First-principles data

With PBEsol on HSE06 geometries, we obtain for a Rh(Zr) center in m-ZrO₂ (charge 0, spin 1/2, about C1 symmetry, nucleus: Zr with 7 O at 2.06 to 2.28 Å, 3.41 Å from the atom with the most spin) (remark: not checked against measurements) a ⁹¹Zr nuclear quadrupole coupling constant (NQCC) of -22.4 MHz.